When the As-vacancy pair (As_Si–V_C) in 4H-carborundum (P63mc) (4H polytype, charge +2, spin 1/2, on the hexagonal site of C and the hexagonal site of Si, about C3v symmetry, nucleus: C with 3 Si at 1.89 to 1.90 Å and 1 As at 1.95 Å, 1.95 Å from the atom with the most spin, mean of 3 alike) is calculated with HSE06, the isotropic ¹³C hyperfine coupling a is 14.4 MHz, the axial ¹³C hyperfine coupling b (A∥ = a + 2b) is 5.06 MHz, the net spin on the atom (in its Voronoi cell) is 0.048 electrons, the net s spin on the atom (in its PAW sphere) is 0.003 electrons and the net p spin on the atom (in its PAW sphere) is 0.024 electrons. When the C-C pair (C_O–C_Si) in α-quartz silicon(IV) oxide (charge +1, spin 1/2, about C1 symmetry, nucleus: C with 2 O at 1.28 Å and 1 C at 1.45 Å, part of the defect, 1.45 Å from the atom with the most spin) is calculated with DD-PBE0 on HSE06 geometries, the isotropic ¹³C hyperfine coupling a is -21.9 MHz, the axial ¹³C hyperfine coupling b (A∥ = a + 2b) is 7.04 MHz and the net spin on the atom (in its Voronoi cell) is 0.087 electrons. We ran r2SCAN on HSE06 geometries on C incorporated on the N sublattice (C_N) in 2H-aluminium nitride (charge +1, spin 1, about C1 symmetry, nucleus: C with 4 Al at 1.97 to 2.15 Å, part of the defect and with the most spin) (remark: in a test radical the isotropic part was over 25% off the all-electron value) and found that its isotropic ¹³C hyperfine coupling a is 61.0 MHz and its axial ¹³C hyperfine coupling b (A∥ = a + 2b) is -28.5 MHz. We ran PBEsol on HSE06 geometries on the C-H pair (C_i–H_i) in diamond cubic elemental silicon (charge 0, spin 1/2, about C1 symmetry, nucleus: C with 1 H at 1.10 Å and 3 Si at 1.84 to 1.91 Å, part of the defect, 1.84 Å from the atom with the most spin) (remark: rough, as it's sensitive to the k-mesh) and found that its isotropic ¹³C hyperfine coupling a is 3.38 MHz and its axial ¹³C hyperfine coupling b (A∥ = a + 2b) is 1.30 MHz.